First-principles data

formula  space group  case  functional  remark  result
Mo(CH2CHCH2)(CO) adsorbed on Mo(110)  -  -  rev-vdW-DF2  -  total net Bader charge summed over the adsorbate atoms -1.54 e; adsorption-induced work function shift Δφ for a surface area of 1.12 nm² per adsorbate -0.42 eV; highest harmonic vibrational frequency of the adsorbate 3046 cm^-1
SiGe (F-43m) with Sn on 1.56% of the Ge sites (3.7×10²⁰ cm⁻³)  -  ordered alloy, periodic array of neutral dopants, at the undoped r2SCAN lattice, no spin-orbit coupling  TASK on r2SCAN geometries  the same calculation in HSE06 missed its lab check  computed Eg(doped) − Eg(undoped), taken between host-like band edges -0.015 eV
Ru(0001)-(2×2)-O (0.25 ML, hcp sites)  -  reaction Ru(tmm)(CO)3 → Ru(tmm)(CO)2* + CO* (Ru(tmm)(CO)3 = tricarbonyl(trimethylenemethane)ruthenium), 1.01 nm² surface unit cell  r2SCAN+rVV10  this method missed its lab check on barriers  activation barrier from the adsorbed state 0.56 eV; ETS − E(separated reactants) -2.82 eV
the gas-phase dissociation Zr(NHMe)(OMe)3 → Zr(NHMe)(OMe)2 + OCH3  -  -  B2GP-PLYP-D3(BJ)//ωB97X-D3(BJ)  not checked against measurements  BDE at 0 K 4.91 eV
methyl-functionalized amorphous SiO2 (model of SiOCH) with 2.8 Si-CH3/nm² and 1.4 OH/nm²  -  reaction O-H* + Ru(PhEt)(Et-chd) → O-Ru(Et-chd)(PhEt·H)* (Ru(PhEt)(Et-chd) = (1-ethyl-1,4-cyclohexadiene)(ethylbenzene)ruthenium), 1.45 nm² periodic slab, gas held at 10 Pa  transition-state theory on optB88-vdW//r2SCAN+rVV10  r2SCAN+rVV10 missed its lab check on sticking probabilities; a lower path may exist; one patch of a glass that a learned potential made; the slab may have a lower form; with estimated vibrations  common logarithm of the forward reaction rate coefficient (per second, from the adsorbed state) at 250 °C 0.4
otherwise adsorbate-free Si(001)-2×1 at −1.5% in-plane strain  -  reaction BH2* → BH* + H* (decomposition of an adsorbed fragment; the group's H moves to a surface Si atom that is three or more bonds from its site, and its B atom bonds to a surface Si atom that is two bonds from its site) at the two atoms of one dimer (Si-BH2 and Si-H), surface cell area 2.29 nm²  r2SCAN+rVV10  not checked against measurements; the initial surface has a lower form; the surface rearranged as it relaxed  ΔEr to the product at the lowest-energy site found -1.15 eV
gaseous CoO  -  name: cobalt monoxide  binary-encounter-Bethe (BEB) theory on Hartree-Fock orbitals with an ωB97M-V threshold  not checked against measurements; Hartree-Fock's electronic state may differ from DFT's  electron-impact ionisation rate coefficient for Maxwellian electrons at kT = 2 eV 2.3e-16 m³/s; electron-impact ionisation rate coefficient for Maxwellian electrons at kT = 3 eV 1.4e-15 m³/s; electron-impact ionisation rate coefficient for Maxwellian electrons at kT = 5 eV 7.4e-15 m³/s; electron-impact ionisation rate coefficient for Maxwellian electrons at kT = 10 eV 3.3e-14 m³/s
planar-constrained hexagonal h-GaN with 6.25% of the cations replaced by Zn and 2.08% by Mo  -  fully relaxed, single Ga44Zn3MoN48 SQS  r2SCAN+rVV10  not checked against measurements  E − Ewz 428.4 meV per formula unit
an isolated pair of neutral S and Hg atoms  -  lowest electronic state found, relative to the separate atoms  scalar-relativistic r2SCAN  not checked against measurements  interaction potential at an internuclear distance of 1.3 Å 36.62 eV; interaction potential at an internuclear distance of 1.4 Å 23.21 eV; interaction potential at an internuclear distance of 1.5 Å 14.34 eV; interaction potential at an internuclear distance of 1.6 Å 8.492 eV; interaction potential at an internuclear distance of 1.8 Å 2.299 eV; interaction potential at an internuclear distance of 2 Å 0.017 eV
amorphous indium gallium zinc oxide with an atomic ratio of In:Ga:Zn = 2:2:1  -  In atom (bonded to 6 O at 2.07 to 2.49 Å), sample 8, generated by quenching, no defect introduced  LAK on r2SCAN geometries  such values missed their lab check, which had only other elements; a learned potential made the glass  ¹¹⁵In NMR quadrupolar coupling parameter C_Q -280 MHz
aqueous silicon nitride etch step in which water breaks the Si-N bond of the model cluster SiF3-NHSiH3 with the help of F⁻  -  with 3 extra explicit water molecules and 1 M etchant, via an associative route  r2SCAN-D4/SMD//B3LYP-D4  this method missed its lab check  G_rel of the product complex (25 °C, reference: infinitely separated reactants) -45.6 kJ mol⁻¹
InGaZnO4  P2/m  interstitial H next to interstitial O, Ga and Zn ordered in rows, charge -1, C1 but nearly Cs symmetry, atom: the defect's H, with 1 O as neighbours  r²SCAN  the defect has a further local mode, which wasn't calculated  H···A distance (A = nearest acceptor faced by O–H, here O) 1.99 Å; donor–acceptor distance d(O···O) for the closest acceptor faced by O–H 2.59 Å; O-H···O angle to the nearest acceptor that the O-H bond points toward 119 degrees
In1 N1  -  Na_{i}  r2SCAN with HSE06 band edges + a hydrogenic model with r2SCAN's band mass  an unsure finite-size correction; a lower state may be missing; this method missed its lab check  (+/0) defect level above the top of the valence band 0.67 eV; donor ionization energy (+/0) 0.01 eV
zinc blende AlP  F-43m, No. 216  Be_{Al}, at the chemical-potential limit giving the lowest formation energy, Δμ(Be) = -0.23 eV, Δμ(Al) = -1.01 eV (elemental references)  r2SCAN with HSE06 band edges  not checked against measurements  E_f(q = +1, EF = E_VBM) 1.76 eV; E_f(q = -1, EF = E_VBM) 1.64 eV; E_form (EF at midgap) 0.50 eV
coherent epitaxial Pt film on Nb(100)  -  -  rev-vdW-DF2  the same calculation in r2SCAN+rVV10 missed its lab check on wetting  differential formation energy per atom of monolayer 1, unstrained bulk metal reference (wetting if negative) -1.56 eV; ΔE per atom for adding monolayer 2 from unstrained bulk metal 0.01 eV; ΔE per atom for adding monolayer 3 from unstrained bulk metal 0.31 eV; areal energy cost of depositing the first monolayer from the bulk metal (negative if favorable) -2.30 J/m2; subsurface burial energy of the first monolayer, per atom (negative if burial is favored) 0.87 eV
amorphous Al2O3 with 7.2 F per nm²  -  Cl atom (bonded to Hf; one of 4 alike) of intact adsorbed HfCl4, coverage 0.90 per nm²  PBEsol ΔSCF on r2SCAN+rVV10 geometries  its lab check passed, but had no case like this; one small patch, and a learned potential made the glass; the surface is metastable, as it has a lower form; at best metastable, as a reacted form is lower  Cl 2p3/2 core-level binding energy (CLBE, from the surface's pre-adsorption vacuum level, aligned to one measured peak) 204.59 eV
a free-standing (011) film of 8 cation layers cut from polar orthorhombic (Pca21) HfO2  -  polar axis c, with 2 × (F⁻ added on the positive face and O replaced by F on the negative face) per 37 Å² cell  r2SCAN+rVV10  not checked against measurements; it may have no barrier to the lower form; only metastable  interlayer relaxation between cation layers 7 and 8 relative to the bulk (numbered from the positive polar surface) -3.6 %
beta-Si3N4  P63/m  Si on N's site next to a vacancy of N, on the N site with 3 Si neighbours at a mean 1.74 Å and the N site with 3 Si neighbours at a mean 1.74 Å, net spin 0 μB at charge -2 and 1 μB at charge -3  HISS + one-dimensional multiphonon theory with HSE06 coupling  the repulsion is overstated; such values missed their lab check badly, and real capture can be far faster  electron capture cross section by direct multiphonon emission at 300 K for the defect in charge state -2 6.2e-20 cm²
Y substitutional at the Mo site of freestanding single-layer 2H-MoTe2  -  -  rev-vdW-DF2  such values missed their lab check  (+/0) defect level above the top of the valence band -0.19 eV; donor ionization energy (+/0) 1.30 eV; absolute (+1/0) transition level (vacuum level = 0) -5.27 eV; acceptor ionization energy (0/−) 0.49 eV; (0/−) defect level below the bottom of the conduction band 0.61 eV; absolute (0/-1) transition level (vacuum level = 0) -4.59 eV
orthorhombic Al1 Hf1  Cmcm, No. 63  V_{Al}  LAK + defect scattering theory  not checked against measurements  direction-averaged residual resistivity per atomic percent in the dilute limit 27.4 μΩ cm per at.%
a 4-atom Sb cluster on bare AlN(10-10)  -  lowest heaped or upright form  r2SCAN+rVV10  -  minimum intra-cluster Sb-Sb bond length 2.82 Å; minimum distance to surface N atoms 2.11 Å; cluster net charge from Bader analysis -0.19 e; cluster-projected net spin moment, Hirshfeld scheme 0.0 μ_B; E_adh (vs. isolated cluster at its as-adsorbed geometry, positive if bound) 3.79 eV
surface reaction AlHF2_ads → AlF2_ads + H_ads on RhAl(110), Al/Rh termination  -  -  rev-vdW-DF2  this method puts whole depositions too far uphill  reaction energy at infinite separation of the adsorbed species -0.01 eV
ZrO2 in the tetragonal P42/nmc structure with Gd replacing 6.25% of the cations, charge-balanced by vacancies on 1.56% of the O sites  -  Zr30Gd2O63 SQS supercell, one configuration, matched to the polar phase's (001) plane at +2% biaxial strain, own lowest-energy orientation  r2SCAN+rVV10  not checked against measurements; the tetragonal cell is distorted, and is tetragonal only on average  shortest lattice parameter of the pseudocubic cell 5.102 Å; second-longest pseudocubic lattice parameter 5.190 Å; pseudocubic long-axis length 5.382 Å
gas-phase reaction CoCp(CO)2 + SiH(NH2)3 → CoH(CO)2 + Si(NH2)3(cyclo[CHCHCHCHCH])  -  second reactant: a molecular model of a hydride on nitride; surface modeled: silicon nitride  ωB97M-V//ωB97X-D3(BJ)  not checked against measurements  heat of reaction ΔH at 298 K 174.4 kJ mol⁻¹; reaction Gibbs energy ΔrG at 100 °C and 1 bar 156.9 kJ mol⁻¹; reaction Gibbs energy ΔrG at 200 °C and 1 bar 152.0 kJ mol⁻¹; reaction Gibbs energy ΔrG at 300 °C and 1 bar 146.9 kJ mol⁻¹; reaction Gibbs energy ΔrG at 400 °C and 1 bar 141.7 kJ mol⁻¹
gas-phase electron-impact dissociative ionization GeH(OH) + e⁻ → OH⁺ + GeH + 2e⁻  -  -  CCSD(T)//ωB97X-D3(BJ)  not checked against measurements  thermochemical reaction threshold ΔE(0 K) 17.22 eV
cubic Ni1 S1 Sb1  P213, No. 198  crystal structure from r2SCAN  PBEsol + Boltzmann transport with a constant mean free path  the same calculation in r2SCAN missed its lab check; the mean Hall coefficient's sign depends on the scattering that is assumed; may not be converged  ordinary RH (295 K, B → 0) 4.78 ×10⁻¹⁰ m³/C
aqueous conversion of [Au(CH2N5)(H2O)] (linear, singlet, ligand bound by 1 ring N) to [Au(CH3N5)(OH)] (linear, singlet, ligand bound by 1 ring N, protonated at ring N)  -  balanced by liquid water; ligand, in any protonation state: 5-aminotetrazolate  r2SCAN-D4/SMD//B3LYP-D4 with no outer waters  not checked against measurements  standard Gibbs energy change (ΔG°, 25 °C) -6.5 kJ mol⁻¹
additional N atom in a-WSi2  -  in one cell, at the highest saddle of the easiest endless path, with nearby atoms Si 1.79, Si 1.83, W 2.13, W 2.16 Å away, without zero-point energy  PBEsol on rescaled r2SCAN geometries  not checked against measurements; for H in metallic glasses such barriers are mostly above the measured ones; a learned potential made the glass  energy barrier to permeation per permeating atom measured from gas-phase N2 0.99 eV; diffusion activation energy 1.99 eV
gas-phase dissociative ionization e⁻ + VO(OMe)3 → VO(OMe)2⁺ + OCH3 + 2 e⁻  -  -  r2SCAN-D4//ωB97X-D3(BJ)  not checked against measurements  thermochemical reaction threshold ΔE(0 K) 11.58 eV
Li/1H-WS2 monolayer with one upper-face S monovacancy (one Li atom, no substrate)  -  -  rev-vdW-DF2 on r2SCAN+rVV10 geometries  not checked against measurements; the path crosses beside the opening  top-to-bottom penetration barrier (Eb) from the as-landed adsorbed state 5.33 eV; crossing barrier from the lower face to the upper face, with the landed adatom as initial state 5.13 eV
monoclinic ZrO2  P21/c, No. 14  Zr_{i}, charge -1, spin 1/2, about C1 symmetry, nucleus: Zr with 7 O at 2.04 to 2.29 Å, 3.37 Å from the atom with the most spin  HSE06  hardly checked against measurements for such a metal; much of the isotropic part may be the PAW potential's error; the isotropic part is numerically unsure by about 3 MHz; the orbital term is left out, and may be large; the isotropic part lacks core polarization  isotropic ⁹¹Zr HFCC -10.6 MHz
clean Ge(001)-2×1  -  reaction SiH4(g) → SiH3* + H* (dissociative adsorption) at neighbouring atoms of two dimers in one row (bare Ge and bare Ge), 2.56 nm² cell  r2SCAN+rVV10  -  ΔZPE‡ (transition state minus adsorbed state) -0.06 eV; ΔE_ZPE of the TS with respect to the separated reactants -0.02 eV; ZPE shift of the initial-state adsorption energy (before reaction) 0.03 eV; ZPE(product) − ZPE(separated reactants) 0.04 eV